Computed values

reaction Rh(cyclo[CH2CHCHCHCHCH])(MeCp)* → Rh(MeCp)* + cyclo[CH2CHCHCHCHCH]* on Rh(100); RPBE//rev-vdW-DF2 (remark: this method puts whole depositions too far uphill; a bond is so stretched that an adsorbate may be little more than its pieces; a ligand is bound by another atom than usual; an adsorbate's ring lies on the surface, and has nearly left its metal); Δ_rE for separately adsorbed species: -0.37 eV
reaction Mo(CH₃NCH₂)* → Mo* + CH₃NCH₂* on Si-terminated Mo₃Si(110) precovered with 17.7 Si per nm², cell cross-section 1.35 nm^2; r²SCAN+rVV10//rev-vdW-DF2 (remark: this method puts whole depositions too far uphill; the surface itself rearranges; an adsorbed state may be short-lived; the search may have missed a lower arrangement of the layer); Δ_rE for separately adsorbed species: -0.20 eV